{"formula": "Co3Ir", "sg": "Pm-3m, cubic", "xc": "r2SCAN meta-GGA", "remark": "doubtful", "average v_F [10⁵ m/s]": 4.093}
{"formula": "GaInNSb", "sg": "P3m1, trigonal", "case": "at the lattice parameters of InAlNSb", "xc": "DFT (PBEsol)", "remark": "doubtful", "average v_F [10⁵ m/s]": 4.394}
{"formula": "ZnPt", "sg": "P6_3/mmc, hexagonal", "xc": "DFT (PBE)", "remark": "doubtful", "average v_F [10⁵ m/s]": 5.142}
{"formula": "ZrN", "sg": "P63/mmc", "case": "started as P-3m1", "xc": "DFT (PBE)", "remark": "doubtful", "average v_F [10⁵ m/s]": 4.671}
{"formula": "SbAlP2", "sg": "R3m, rhombohedral", "xc": "DFT (PBEsol)", "average v_F [10⁵ m/s]": 4.259, "C11 [GPa]": 89.76, "C12 [GPa]": 38.91, "C13 [GPa]": 14.17, "C33 [GPa]": 43.41, "C44 [GPa]": -20.70}
{"formula": "CrW2", "sg": "P-3m1, trigonal", "xc": "r2SCAN meta-GGA", "remark": "doubtful", "average v_F [10⁵ m/s]": 4.824}
{"formula": "In", "sg": "Fm-3m", "xc": "r2SCAN meta-GGA", "remark": "doubtful", "average v_F [10⁵ m/s]": 14.98}
{"formula": "B2 MgLa", "xc": "DFT (PBE)", "average v_F [10⁵ m/s]": 3.458, "Hill shear modulus [GPa]": 20.98, "modulus of elasticity (Hill average) [GPa]": 52.40, "C12 [GPa]": 28.57, "C44 [GPa]": 35.86, "ν_VRH": 0.249}
{"formula": "ZrLaBr2", "sg": "R3m, rhombohedral", "case": "-0.5% equibiaxial strain in (0001)", "xc": "DFT-LDA", "average v_F [10⁵ m/s]": 1.091, "energy difference ΔE with respect to the unstrained lattice [meV per atom]": 0.243, "average in-plane normal stress (+ tensile, − compressive) [GPa]": -0.396}
{"formula": "Pb3La", "sg": "Pm-3m, cubic", "case": "at the lattice parameters of LaSn3", "xc": "DFT (PBEsol)", "remark": "doubtful", "average v_F [10⁵ m/s]": 5.673}
{"formula": "BaPtSb", "sg": "P-6m2", "xc": "r2SCAN meta-GGA", "remark": "doubtful", "average v_F [10⁵ m/s]": 4.695}
{"formula": "FeMnVTi", "sg": "P4mm, tetragonal", "case": "at a pressure of 10 GPa", "xc": "DFT-LDA", "average v_F [10⁵ m/s]": 3.568}